Computed values

We ran DFT-HSE06 on BaPdRhGe2 (space group I-4m2) and found that its calculated VBM–CBM gap is 0.0 eV.
We ran HISS on YCoIn2 (space group Cmcm) and found that its calculated VBM–CBM gap is 0.0 eV.
We ran vdW-DF-C09 on ZrAgAu₄ (space group F4̄3m) and found that its calculated VBM–CBM gap is 0.0 eV.
We ran DFT-HSE06 on SrAuAs (space group Cmcm) and found that its calculated VBM–CBM gap is 0.6 eV.
We ran DD-RSH-CAM on 3R-tungsten disulfide (+2.4% uniaxial strain along [1-100]) and found that its calculated VBM–CBM gap is 1.5 eV. Experiment gives unstrained WS2 (3R, R3m) an optical gap of 2.07 eV.
We ran r2SCANh on KGaSe₂ (space group C2/c) (+0.8% biaxial strain in the (001) plane) and found that its calculated VBM–CBM gap is 3.5 eV.
When antifluorite lithium oxide (+1% uniaxial strain along [001], other dimensions held) is calculated with DD-RSH-CAM, the calculated VBM–CBM gap is 8.8 eV. In experiments on unstrained Li2O (Fm-3m), the band gap is 8.0 eV (single crystal).
We ran DFT (LDA) on Nb₃Ru₆InGa₂ (space group Immm) and found that its calculated VBM–CBM gap is 0.0 eV.
We ran DD-r2SCANH on Ga₂SeS₃ (space group P1) and found that its calculated VBM–CBM gap is 2.3 eV.
When Ge₃Ga₃Sb₃Se₂S (space group P31m) is calculated with DFT (LDA) (remark: doubtful: the k-points may have missed a band edge, or a crossing of bands), the calculated VBM–CBM gap is 0.4 eV.
When Al₃ZnIn₂ (space group P4/mmm) is calculated with optB88-vdW, the calculated VBM–CBM gap is 0.0 eV.
When ε-titanium monoxide (+1.5% biaxial strain in the (0001) plane) is calculated with WC, the calculated VBM–CBM gap is 0.0 eV.
We ran DD-r2SCANH on wurtzite boron phosphide and found that its calculated VBM–CBM gap is 1.8 eV. In the lab, BP (F-43m) shows a band gap of 2.0 eV (298 K).
We ran r2SCAN50 on K₂SiAs₂ (space group Ibam) and found that its calculated VBM–CBM gap is 3.9 eV.
When Rb₂AsBr₅ (space group I4mm) is calculated with PBEsol+D3(BJ), the calculated VBM–CBM gap is 2.6 eV.
When In₃Ga₂PAs₄ (space group Imm2) is calculated with DFT-r2SCAN, the calculated VBM–CBM gap is 0.4 eV.
We ran HISS on HfPdZn₂ (space group P4/mmm) and found that its calculated VBM–CBM gap is 0.0 eV.
We ran DFT-HSE06 on MgCd₂Hg₂Te₅ (space group R3m) and found that its calculated VBM–CBM gap is 0.9 eV.
When SrRhZn (space group P6̄m2) is calculated with DFT-HSE06, the calculated VBM–CBM gap is 0.0 eV.
When SrPd₂Al (space group Pmmn) is calculated with DFT (LDA), the calculated VBM–CBM gap is 0.0 eV.
When BeAl₂Te₄ (space group I4̄) is calculated with DFT (LDA), the calculated VBM–CBM gap is 1.5 eV.
When Be2CdHgTe4 (space group I-4) is calculated with GLLB-SC, the calculated VBM–CBM gap is 2.0 eV.
We ran GW (G₀W₀@HSE06) on YZnSbO (space group P4/nmm) and found that its calculated VBM–CBM gap is 1.0 eV.
We ran TM on Ca2RhAl3 (space group R-3m) and found that its calculated VBM–CBM gap is 0.0 eV.